Computed values

| Compound | Case | Theory | Remark | Length of its H-F bond to the surface or its ligands (before the kick) [Å] | Bader charge of the kicked H (before the kick) [e] | Mean Bader charge of the F bonded to it (before the kick) [e] |
|---|---|---|---|---|---|---|
| reconstructed amorphous SiO2 with free OH, plus 5.5 HF per nm² | recoil ejection of H from the surface, kick along the outward normal to the H atom and not to its ligands, which has 1 H-F bond to the surface or its ligands and lies 2.42 Å below the highest atom, 1.45 nm² cell at 0 K | r2SCAN meta-GGA | a learned potential made the glass | 0.980 | 0.78 | -0.85 |